DFT results

DFT (PBEsol) gives the (100) surface of Hf$_{2}$PbSi [#31] (5.9 Å thick film) (remark: doubtful: it includes the strain energy of another functional's geometry) a surface energy of 1.5 J/m².
DFT (PBE) gives the (111) surface of gold (Au) (14.5 Å thick film) a surface energy of 0.7 J/m². In experiments on Au (fcc, Fm-3m), the mean surface energy is 1.4 J/m².
DFT (PBEsol) gives the (11-20) surface of MoIr [P-6m2] (5.5 Å film) a surface energy of 3.3 J/m².
PBE+D3(BJ) predicts that the (100) surface of LaAlTe$_{3}$ [#119] (6.6 Å thick film) (remark: doubtful: it includes the strain energy of another functional's geometry) has a surface energy of 0.7 J/m².
DFT-LDA predicts that the (010) surface of RbAgHfTe$_{3}$ [#11] (6.3 Å thick film) (remark: doubtful: it includes the strain energy of another functional's geometry) has a surface energy of 0.6 J/m².
MACE-MPA-0 (machine-learned potential) predicts that the (100) surface of Nb$_{2}$CN [#44] (7.5 Å thick film) has a surface energy of 2.1 J/m².
DFT-LDA gives the (001) surface of barium monosilicide (BaSi) [#63] (4.1 Å thick film) a surface energy of 0.8 J/m².
PET-OMAD-S (machine-learned potential) gives the (10-10) surface of Pt$_{2}$Al$_{3}$ [#164] (7.3 Å thick film) a surface energy of 2.0 J/m².
EAM (force field) gives the (001) surface of Mo2Fe [Fmmm] (6.4 Å film) a surface energy of 2.4 J/m².
DFT (PBE) predicts that the (001) surface of KSbSe$_{2}$ [#13] (6.3 Å thick film) has a surface energy of 0.1 J/m².
DFT (PBEsol) predicts that the (100) surface of LaSbTe [#129] (8.7 Å thick film) has a surface energy of 0.8 J/m².
DFT (PBE) gives the (11-20) surface of GaAlSb$_{2}$ [#156] (6.6 Å thick film) a surface energy of 0.5 J/m².
DFT-LDA predicts that the (11-20) surface of CdHgSSe [#160] (4.3 Å thick film) (remark: doubtful: it includes the strain energy of another functional's geometry) has a surface energy of 0.4 J/m².
PET-OMat-S (machine-learned potential) gives the (10-11) surface of hexagonal niobium diboride (8.3 Å thick film) a surface energy of 1.9 J/m².
DFT-LDA gives the (11-20) surface of Al$_{3}$PAsSb [#156] (4.1 Å thick film) (remark: doubtful: it includes the strain energy of another functional's geometry) a surface energy of 0.7 J/m².
DFT (PBE) predicts that the (0001) surface of ilmenite LN (9.5 Å thick film) (remark: doubtful: it includes the strain energy of another functional's geometry) has a surface energy of 0.3 J/m².